Calculated properties

With HSE06 hybrid DFT, we obtain for M-type YTaO4 (+2% uniaxial strain along [100]) a lowest optical phonon at the zone centre (negative if imaginary) of 106.0 cm⁻¹.

Calculations on tetragonal AgGa3As2Se2 (P-4m2, tetragonal) (-1.2% biaxial strain in the (110) plane) with DFT (PBEsol) yield a lowest optical phonon at the zone centre (negative if imaginary) of 30.61 cm⁻¹.

Calculations on tetragonal CaMgCu (P4/nmm, tetragonal) with MACE-MPA-0 (machine-learned potential) yield a lowest optical phonon at the zone centre (negative if imaginary) of 92.20 cm⁻¹.

Calculations on orthorhombic CdHg3Te4 (Pmm2, orthorhombic) with r2SCAN meta-GGA yield a lowest optical phonon at the zone centre (negative if imaginary) of 17.37 cm⁻¹.

With DFT (PBEsol), we obtain for rhombohedral Mg2Cd5Se7 (R3m, rhombohedral) a lowest optical phonon at the zone centre (negative if imaginary) of 18.74 cm⁻¹.

Calculations on open-framework Si (Si24) (Cmcm, orthorhombic) (+1.6% uniaxial strain along [010], other dimensions held) with DFT (PBEsol) yield a lowest optical phonon at the zone centre (negative if imaginary) of 56.96 cm⁻¹.

With DFT (PBEsol), we obtain for tetragonal LaRu2Sb2 (I4/mmm, tetragonal) a lowest optical phonon at the zone centre (negative if imaginary) of 86.30 cm⁻¹, a resistivity from phonons at 300 K (in the basal plane) of 66.74 μΩ cm, a resistivity from phonons at 300 K (along c) of 19.55 μΩ cm, an electron-phonon coupling constant λ of 0.452 and an electrons' mean free path at 300 K of 5.877 nm.

With HISS, we obtain for Heusler ZrPd2In a lowest optical phonon at the zone centre (negative if imaginary) of 74.59 cm⁻¹.